Simulation summary

crystal, space group, system, functional, site-exchange energy for two neighboring atoms [eV]
B2 VRu, Pm-3m, "Ru and V on each other's sites, charge: 0", r²SCAN, 0.80
Al3 Mn2, "P4₁32, cubic", "paired Al-on-Mn and Mn-on-Al antisites, charge: 0", r²SCAN, 0.30